Computed values

LAK on r2SCAN geometries predicts that an O atom (bonded to 1 In, 1 Ga and 1 Zn; to 2 In, 1 Ga and 1 Zn without the defect; 3.34 Å from the defect) at interstitial H (charge -1; as a hydroxyl; nearest metals In at 2.6 Å, Zn at 2.6 Å, Ga at 2.7 Å, In at 2.7 Å and In at 2.7 Å) in InGaZnO4 in the amorphous phase (remark: such values missed their lab check; a learned potential made the glass; metals trap two of the electrons, and in HSE06 such forms are almost never as stable as charge +1) has a C_Q(¹⁷O) of 3.99 MHz.